Simulation summary

Within r2SCAN, ScAgCoF6 [P321, #150] is found to have a calculated band gap on the k-point mesh, which may exceed the true gap (0 if below 0.1 eV) of 2.02 eV.